Calculated properties

[harmonic transition-state theory on r2SCAN+rVV10//rev-vdW-DF2] Ni(CH2CHCH2)(CH2CCH2)* → Ni(CH2CHCH2)* + CH2CCH2* reaction on nickel-terminated δ-Ni2Si(100) (axes b < a < c) (remark: the same calculation in rev-vdW-DF2 missed its lab check on barriers): log10 of the forward rate constant in s⁻¹ (200 °C) = 8.6, log10 of the forward rate constant in s⁻¹ (300 °C) = 9.3, log10 of the forward rate constant in s⁻¹ (400 °C) = 9.8, log10 of the backward rate constant in s⁻¹ (300 °C, per site at unit coverages) = 8.5